Computed values

Q: What does PET-OMat-S (machine-learned potential) give for In₄GaAs₂Sb₃(100) surface (Imm2) (thickness t = 8.9 Å)?
A: The surface energy is 0.36 J/m².

Task: estimate the hybrid DFT (HSE06) result for the (110) surface of Ti4Ga5Sn (P4/m) (17.9 Å film).
Answer: E_vac − E_F 3.57 eV

Task: estimate the hybrid DFT (HSE06) result for W_Ti (6-fold site) in Ti₁₀CuSb₅ (C2) (1 in every 20 substituted).
Answer: density of states within about 0.4 eV of the Fermi energy 0.541 states/eV per atom

Task: estimate the WC result for V_In⁰ in Sr₃PtIn₃Sn₂ (P31m) (27 atoms per supercell).
Answer: density of states within about 0.4 eV of the Fermi energy 0.497 states/eV per atom

Q: What does r2SCAN+rVV10 give for V_P⁰ in SrNi₆P₂ (P4/mmm) (36 atoms per supercell, pure elements as reference) (remark: doubtful: it includes the strain energy of another functional's geometry)?
A: The defect formation energy is 2.96 eV.

Task: estimate the vdW-DF3-opt2 result for Ba₂CdBi₂(100) surface (Cmc2₁) (thickness t = 10.0 Å).
Answer: EA 3.48 eV

Task: estimate the r2SCAN+SOC result for Cd_V in NiV₂S₄ (P1̄) (1 in every 10 substituted) (remark: doubtful: it includes the strain energy of another functional's geometry).
Answer: ΔE_sub 3.16 eV

Q: What does PET-MAD-S 1.6 (machine-learned potential) give for Hf3Cu4SiGe (P-6)?
A: The cell volume per atom is 15.1 Å^3/atom.

Q: What does rev-vdW-DF2 give for TiAg₂ (P6/mmm) (remark: doubtful: it includes the strain energy of another functional's geometry)?
A: The formation energy is 0.08 eV/atom.

Q: What does DFT (LDA) give for a sheet of MnTa2F12 (P-1) (2 layers)?
A: The maximum site-projected spin moment is 4.570 μB.

Q: What does DFT (PBEsol) give for V_N⁰ in Ti₅Mo₃C₂N₂ (C2) (36 atoms per supercell, pure elements as reference)?
A: The defect formation energy is 3.91 eV.

Q: What does PET-OMat-S (machine-learned potential) give for V_N⁰ in U₂AsN₂ (P3̄m1) (30 atoms per supercell, pure elements as reference)?
A: The defect formation energy is 3.58 eV.

Q: What does DFT (PBEsol) give for V_Ti⁰ in Ti₄PdS₈ (F4̄3m) (52 atoms per supercell, pure elements as reference)?
A: The defect formation energy is 5.38 eV.

Task: estimate the hybrid DFT (HSE06) result for Cd_In in Y₂ScInN₄ (C2/m) (1 in every 4 substituted).
Answer: calculated largest spacing between adjacent energy levels near the Fermi level 1.872 eV and calculated energy of the lowest unoccupied state relative to the highest occupied state 0.000 eV

Q: What does hybrid DFT (HSE06) give for ZrPo(101̄0) surface (P6₃/mmc) (thickness t = 13.0 Å) (remark: doubtful: it includes the strain energy of another functional's geometry)?
A: The surface energy is 0.35 J/m².

Q: What does hybrid DFT (HSE06) give for InSnBi(112̄0) surface (P3m1) (thickness t = 3.4 Å) (remark: doubtful: it includes the strain energy of another functional's geometry)?
A: The surface energy is 0.37 J/m².

Q: What does DFT (PBEsol) give for AgCNTe (Pnnm)?
A: The conduction-band effective mass is 0.52 m₀.

Task: estimate the PET-OMAD-S (machine-learned potential) result for LaIrPd (Imma).
Answer: incompressibility 141 GPa

Q: What does DFT (r2SCAN) give for Al_Zn (site 1 of 4) in MgHgZn₄Te₆ (Cm) (x_Al = 8.33%)?
A: The calculated largest spacing between adjacent energy levels near the Fermi level is 1.155 eV and the calculated energy of the lowest unoccupied state relative to the highest occupied state is 0.000 eV.

Task: estimate the hybrid DFT (HSE06) result for CaNi₂SiAs(100) surface (I4mm) (thickness t = 7.9 Å).
Answer: E_vac − E_F 4.20 eV

Task: estimate the DFT (LDA) result for Li₃Tl₂Br₅(010) surface (C2/m) (thickness t = 4.2 Å).
Answer: calculated band gap E_g 3.94 eV

Task: estimate the DFT (PBEsol) result for U₂Co₂Al (P4/mbm).
Answer: density of states within about 0.2 eV of the Fermi energy 1.653 states/eV per atom

Q: What does hybrid DFT (HSE06) give for Sn_Si (site 5 of 5) in triclinic CaSi₂O₅ (1 in every 8 substituted)?
A: The calculated largest spacing between adjacent energy levels near the Fermi level is 5.585 eV and the calculated energy of the lowest unoccupied state relative to the highest occupied state is 5.585 eV.

Task: estimate the B3LYP result for CoPtF₆ (P3̄1c).
Answer: calculated largest spacing between adjacent energy levels near the Fermi level 3.316 eV, calculated energy of the lowest unoccupied state relative to the highest occupied state 3.316 eV and maximum site-projected spin moment 2.698 μB

Q: What does WC give for Sr2Ti2O5 (P4/mmm)?
A: The density of states within about 0.4 eV of the Fermi energy is 0.357 states/eV per atom.

Q: What does DFT (PBEsol) give for Al_In (next to 4 Ag and 8 Ti) in Ti₄AgIn₃ (Fmmm) (1 in every 12 substituted)?
A: The ΔE_sub is -0.21 eV.

Q: What does DFT (PBEsol) give for MoMnIrSi (F4̄3m) (remark: without LO-TO splitting)?
A: The maximum zone-center phonon frequency (no LO-TO splitting) is 309 cm-1.

Task: estimate the rSCAN result for As_Se (site 3 of 3) in Sb₂Se₃ (antimony triselenide) (P2₁/m) (1 in every 24 substituted) (remark: doubtful: it includes the strain energy of another functional's geometry).
Answer: ΔE_sub 0.97 eV

Task: estimate the PET-OMat-S (machine-learned potential) result for V_O⁰ in Sc₆O (P3̄1m) (28-atom host supercell, Sc-rich regime).
Answer: defect formation energy -0.04 eV

Task: estimate the DFT (PBEsol) result for Ru4RhPt3 (P4mm).
Answer: formation energy 0.02 eV/atom

Q: What does hybrid DFT (HSE06) give for a neutral Au vacancy (site 2 of 3) in Au5Cu3 (Cmmm) (32-atom cell, Au-rich) (remark: doubtful: it includes the strain energy of another functional's geometry)?
A: The defect formation energy is 0.89 eV.

Task: estimate the optB86b-vdW result for a neutral Ba vacancy in Ba2Mg6Ge3 (P31m) (33-atom cell, from the pure elements) (remark: doubtful: it includes the strain energy of another functional's geometry).
Answer: defect formation energy 2.99 eV